Calculated properties

oxygen adsorbed on a single atomic layer of molybdenum on tungsten (110) after a dose of 1000 langmuir of O2 at 250 kelvin | the mean of r²SCAN and BEEF-vdW | adsorption energy of the last-adsorbed oxygen atoms: -3.26 eV | average oxygen chemisorption energy: -3.82 eV